DFT results

orthorhombic AlZn2Zr2 in Fdd2 was studied in r2SCAN, where its mean surface energy of the equilibrium morphology equals 1.74 J/m^2, its largest {hkl} Wulff area fraction equals 29 %, its flatness of the Wulff construction equals 1.032, its elongation ratio of the Wulff shape equals 1, its sphericity of the equilibrium crystal shape equals 0.97 and its formation energy of a 5 nm nanoparticle equals -0.156 eV/atom.
trigonal MoTa4C4 in P3m1 was studied in r2SCAN, where its mean surface energy of the equilibrium morphology equals 1.86 J/m^2, its largest {hkl} Wulff area fraction equals 97 %, its flatness of the Wulff construction equals 1, its elongation ratio of the Wulff shape equals 1.06, its sphericity of the equilibrium crystal shape equals 0.82 and its formation energy of a 5 nm nanoparticle equals -0.387 eV/atom.
rhombohedral AlRu3Gd2 in R-3m was studied in r2SCAN, where its mean surface energy of the equilibrium morphology equals 1.76 J/m^2, its largest {hkl} Wulff area fraction equals 29 %, its flatness of the Wulff construction equals 1.02, its elongation ratio of the Wulff shape equals 1, its sphericity of the equilibrium crystal shape equals 0.98 and its formation energy of a 5 nm nanoparticle equals -0.201 eV/atom.
B2 nickel monoaluminide in Pm-3m was studied in r2SCAN, where its mean surface energy of the equilibrium morphology equals 1.778 J/m^2, its flatness of the Wulff construction equals 1, its elongation ratio of the Wulff shape equals 1, its sphericity of the equilibrium crystal shape equals 0.91 and its formation energy of a 5 nm nanoparticle equals -0.503 eV/atom.
Within r2SCAN+rVV10, monoclinic Zr7N8 in C2/m is found to have a mean surface energy of the equilibrium morphology of 1.78 J/m^2, a largest {hkl} Wulff area fraction of 52.2 %, a flatness of the Wulff construction of 1.05, an elongation ratio of the Wulff shape of 1, a sphericity of the equilibrium crystal shape of 0.84 and a formation energy of a 5 nm nanoparticle of -1.761 eV/atom.
Within r2SCAN, monoclinic ZrSc5N4 in C2/m is found to have a mean surface energy of the equilibrium morphology of 1.287 J/m^2, a flatness of the Wulff construction of 1.16, an elongation ratio of the Wulff shape of 1, a sphericity of the equilibrium crystal shape of 0.81 and a formation energy of a 5 nm nanoparticle of -1.529 eV/atom.
Within r2SCAN, karrooite (MgTi2O5) in Cmcm is found to have a mean surface energy of the equilibrium morphology of 0.894 J/m^2, a largest {hkl} Wulff area fraction of 51 %, a flatness of the Wulff construction of 1, an elongation ratio of the Wulff shape of 1.14, a sphericity of the equilibrium crystal shape of 0.86 and a formation energy of a 5 nm nanoparticle of -3.186 eV/atom.
orthorhombic ZnPd2La in Pnma was studied in r2SCAN, where its mean surface energy of the equilibrium morphology equals 1.099 J/m^2, its largest {hkl} Wulff area fraction equals 21 %, its flatness of the Wulff construction equals 1.09, its elongation ratio of the Wulff shape equals 1.13, its sphericity of the equilibrium crystal shape equals 0.96 and its formation energy of a 5 nm nanoparticle equals -0.602 eV/atom.
rhombohedral AlTa8 in R-3 was studied in r2SCAN, where its mean surface energy of the equilibrium morphology equals 2.55 J/m^2, its flatness of the Wulff construction equals 1, its elongation ratio of the Wulff shape equals 1.01, its sphericity of the equilibrium crystal shape equals 0.96 and its formation energy of a 5 nm nanoparticle equals 0.322 eV/atom.
orthorhombic NiScB2 in Pnma was studied in r2SCAN, where its mean surface energy of the equilibrium morphology equals 2.08 J/m^2, its largest {hkl} Wulff area fraction equals 31 %, its flatness of the Wulff construction equals 1.071, its elongation ratio of the Wulff shape equals 1.18 and its formation energy of a 5 nm nanoparticle equals -0.466 eV/atom.
cubic SnAu2Na3 in Fd-3m was studied in r2SCAN, where its mean surface energy of the equilibrium morphology equals 0.38 J/m^2, its flatness of the Wulff construction equals 1, its elongation ratio of the Wulff shape equals 1, its sphericity of the equilibrium crystal shape equals 0.90 and its formation energy of a 5 nm nanoparticle equals -0.206 eV/atom.
Within r2SCAN, Zr2Al3C4 in P63/mmc is found to have a mean surface energy of the equilibrium morphology of 2.07 J/m^2, a flatness of the Wulff construction of 1.16, an elongation ratio of the Wulff shape of 1 and a formation energy of a 5 nm nanoparticle of -0.398 eV/atom.
Zn2Ga2O5 in P63/mmc (face: (1 0 6)) was studied in r2SCAN, where its mean surface energy of the equilibrium morphology equals 1.18 J/m^2, its flatness of the Wulff construction equals 1, its elongation ratio of the Wulff shape equals 1.69, its sphericity of the equilibrium crystal shape equals 0.91, its formation energy of a 5 nm nanoparticle equals -1.734 eV/atom and its contribution of {106} to the surface area of the equilibrium crystal shape (ECS) equals 20 %.
rhombohedral CoFe6Ge in R-3m was studied in r2SCAN, where its mean surface energy of the equilibrium morphology equals 2.30 J/m^2, its flatness of the Wulff construction equals 1.01 and its formation energy of a 5 nm nanoparticle equals 0.132 eV/atom.
Within r2SCAN, monoclinic CoSc2Si2 in C2/m is found to have a mean surface energy of the equilibrium morphology of 1.643 J/m^2, a largest {hkl} Wulff area fraction of 22 %, a flatness of the Wulff construction of 1.15, an elongation ratio of the Wulff shape of 1.19, a sphericity of the equilibrium crystal shape of 0.92 and a formation energy of a 5 nm nanoparticle of -0.605 eV/atom.
Within r2SCAN, orthorhombic AlGa2Dy2 in Immm is found to have a mean surface energy of the equilibrium morphology of 1.14 J/m^2, a largest {hkl} Wulff area fraction of 49 %, a flatness of the Wulff construction of 1.104, an elongation ratio of the Wulff shape of 1.1, a sphericity of the equilibrium crystal shape of 0.94 and a formation energy of a 5 nm nanoparticle of -0.459 eV/atom.